Computed values

With transition-state theory on optB88-vdW//r2SCAN+rVV10, we obtain for HfCl4 adsorbed on a full inhibitor layer of butylphosphonic acid (bound by BuPO3H2 + OH* → PC4H10O3* + H2O; 3.4 per nm²) on amorphous SiO₂ with 4.1 OH/nm² (1.45 nm² periodic slab model) (remark: not checked against measurements; one patch of a glass that a learned potential made; the slab has a lower form; with estimated vibrations) an Arrhenius Ea for molecular desorption at 250 °C of 1.90 eV, a log10 of the first-order rate constant for molecular desorption in s⁻¹ at 150 °C of -5.5, a log10 of the first-order rate constant for molecular desorption in s⁻¹ at 250 °C of -1.2 and a log10 of the first-order rate constant for molecular desorption in s⁻¹ at 350 °C of 1.8. Calculations on tetrakis(tert-butoxo)hafnium adsorbed on a full inhibitor layer of pyridine (bound by pyridine → pyridine*; 2.5 per nm²), less one molecule per cell, on bare Ru(0001) (1.57 nm² cell) with transition-state theory on optB88-vdW//r2SCAN+rVV10 (remark: not checked against measurements; with estimated vibrations) yield an Arrhenius Ea for molecular desorption at 250 °C of 1.32 eV, a log10 of the first-order rate constant for molecular desorption in s⁻¹ at 150 °C of 6.4, a log10 of the first-order rate constant for molecular desorption in s⁻¹ at 250 °C of 9.4 and a log10 of the first-order rate constant for molecular desorption in s⁻¹ at 350 °C of 11.5. Calculations on H2O adsorbed on a full inhibitor layer of pyridine (bound by pyridine → C5H4N* + ½ H2; 4.5 per nm²) on bare TiN(100) (1.78 nm² cell) with transition-state theory on optB88-vdW//r2SCAN+rVV10 (remark: r2SCAN+rVV10 missed its lab check on layers' densities and losses) yield an Arrhenius Ea for molecular desorption at 250 °C of 0.79 eV, a log10 of the first-order rate constant for molecular desorption in s⁻¹ at 150 °C of 7.1, a log10 of the first-order rate constant for molecular desorption in s⁻¹ at 250 °C of 8.9, a log10 of the first-order rate constant for molecular desorption in s⁻¹ at 350 °C of 10.2 and a log10 of the first-order rate constant for molecular desorption in s⁻¹ at 450 °C of 11.0. With transition-state theory on optB88-vdW//r2SCAN+rVV10, we obtain for tetraisopropoxohafnium adsorbed on a full inhibitor layer of acetic acid (bound by AcOH → C2H3O2* + ½ H2; 7.4 per nm²) on clean W(110) (1.48 nm² periodic slab model) (remark: not checked against measurements; with estimated vibrations) an Arrhenius Ea for molecular desorption at 250 °C of 1.05 eV, a log10 of the first-order rate constant for molecular desorption in s⁻¹ at 150 °C of 7.4, a log10 of the first-order rate constant for molecular desorption in s⁻¹ at 250 °C of 9.8 and a log10 of the first-order rate constant for molecular desorption in s⁻¹ at 350 °C of 11.4.